{"compound": "triclinic MoNF3", "space_group": "P-1, triclinic", "method": "r2SCAN + spin-orbit coupling", "valence-band spin splitting [meV]": 0.00, "valence-band spin-splitting coefficient α [eV Å]": 0.00, "spin-orbit-induced spin splitting in the conduction band [meV]": 0.00, "CB spin-splitting coefficient α [eV Å]": 0.00}
{"compound": "cubic SnCr4Se8", "space_group": "F-43m, cubic", "method": "r2SCAN + spin-orbit coupling", "Cr orbital moment for magnetization along the a axis [μB]": -0.006}
{"compound": "Rb3Ca4F12", "space_group": "Im-3", "method": "r²SCAN", "mean combined spin moment of each F atom and the polarization it induces [μB]": 0.08}
{"compound": "monoclinic Pt2CuSe4", "space_group": "P2/m, monoclinic", "method": "HSE", "calculated minimum direct band gap [eV]": 0.90, "calculated E_g (with SOC) [eV]": 0.49, "calculated direct band gap with SOC [eV]": 0.89}
{"compound": "monoclinic TiZr4Te8", "space_group": "C2/m, monoclinic", "method": "r2SCAN+rVV10", "calculated band gap [eV]": 0.00}
{"compound": "tetragonal FeBaGe3", "space_group": "I4mm, tetragonal", "method": "r²SCAN", "largest spin magnetic moment in an atom-centered sphere [μB]": 2.50}
{"compound": "monoclinic Ag2As2Se5", "space_group": "C2/m, monoclinic", "method": "r2SCAN+rVV10", "occupied Se 4p band centre relative to E_F [eV]": -3.01}
{"compound": "RbLiCoO3", "space_group": "Cmcm", "method": "r2SCAN+U", "V_zz(Rb) [×10²¹ V/m²]": 8.78, "η_Q(Rb)": 0.05, "absolute value of eQV_zz/h at the rubidium nucleus [MHz]": 28.3, "maximum rubidium nuclear quadrupole resonance (NQR) frequency [MHz]": 14.2, "V_zz(Li) [×10²¹ V/m²]": -0.048, "η_Q(Li)": 0.69}
{"compound": "trigonal MnCd2Cs3F9", "space_group": "P-3m1, trigonal", "method": "r2SCAN+U", "energy above the hull (EAH) [meV atom⁻¹]": 0.0, "density [g cm⁻³]": 5.43}
{"compound": "Cr2NiPt6", "space_group": "Fmmm", "method": "r²SCAN", "elastic constant C11 [GPa]": 338, "elastic constant C12 [GPa]": 166, "elastic constant C13 [GPa]": 197, "elastic constant C22 [GPa]": 322, "elastic constant C23 [GPa]": 172, "elastic constant C33 [GPa]": 337}
{"compound": "rhombohedral MgCrTiP3O12", "space_group": "R3c, rhombohedral", "method": "r2SCAN+U", "calculated minimum direct band gap [eV]": 2.50}
{"compound": "trigonal CrInPbF6", "space_group": "P-31c, trigonal", "method": "r2SCAN+U", "magnetic polarization J [T]": 0.24}
{"compound": "TaAl2", "space_group": "Pnma", "method": "r²SCAN", "mean interband ε″ (800–2500 nm)": 28}
{"compound": "monoclinic OsYCa2O6", "space_group": "P21/c, monoclinic", "method": "r²SCAN", "per-atom electron population of the occupied Y(4d) states": 1.3, "occupied Y 4d band centre relative to the VBM [eV]": -3.97, "per-atom electron population of the occupied Os(5d) states": 5.2, "occupied Os 5d band centre relative to the VBM [eV]": -4.42, "per-atom electron population of the occupied O(2p) states": 5.1, "occupied O 2p band centre relative to the VBM [eV]": -3.46}
{"compound": "triclinic C15H10ClNO", "space_group": "P-1, triclinic", "method": "r2SCAN+rVV10", "mean C Bader volume [Å³]": 10.4, "mean H Bader volume [Å³]": 6.2, "mean O Bader volume [Å³]": 13.3, "mean N Bader volume [Å³]": 14.9, "mean Cl Bader volume [Å³]": 30.2}
{"compound": "cubic Cr4MoNb", "space_group": "F-43m, cubic", "method": "r²SCAN", "Nb-4d N(E_F) per eV per Nb atom": 1.09, "Mo-4d N(E_F) per eV per Mo atom": 1.18, "Cr-3d N(E_F) per eV per Cr atom": 1.04}
{"compound": "Li4RhH5", "space_group": "I4/mmm", "method": "r²SCAN", "reflectance dip wavelength [nm]": 460, "reflectivity at the dip wavelength [%]": 10}
{"compound": "monoclinic C11H14ClNO2", "space_group": "P21, monoclinic", "method": "r2SCAN+rVV10", "mean C Bader volume [Å³]": 9.2, "mean H Bader volume [Å³]": 6.1, "mean O Bader volume [Å³]": 16.0, "mean N Bader volume [Å³]": 14.1, "mean Cl Bader volume [Å³]": 29.8}
{"compound": "CsCl-type ZnPr", "method": "r²SCAN", "imaginary part of the interband dielectric function at 3 eV": 12, "imaginary part of the interband dielectric function at 5 eV": 4.6}
{"compound": "cubic AlAuAgCu", "space_group": "F-43m, cubic", "method": "r²SCAN", "imaginary part of the interband dielectric function at 3 eV": 12, "imaginary part of the interband dielectric function at 5 eV": 4.8}
{"compound": "AlPO4", "space_group": "P21", "measured": "AlPO4 (phase not stated): optical gap = 8.1 eV", "method": "HSE", "calculated band gap [eV]": 7.43}
{"compound": "orthorhombic Sn7Pd2Ca3", "space_group": "Cmmm, orthorhombic", "method": "r²SCAN", "ε′(633 nm)": -5.2, "ε″(633 nm)": 16}
{"compound": "monoclinic YBa2NaTe4", "space_group": "P2/m, monoclinic", "method": "r2SCAN+rVV10", "formation energy [eV/atom]": -1.78}
{"compound": "Tl2Cu2NpS4", "space_group": "C2/m", "method": "r²SCAN", "per-atom electron population of the occupied Np(5f) states": 4.0, "occupied Np 5f band centre relative to the VBM [eV]": -1.16, "per-atom electron population of the occupied S(3p) states": 4.6, "occupied S 3p band centre relative to the VBM [eV]": -3.32}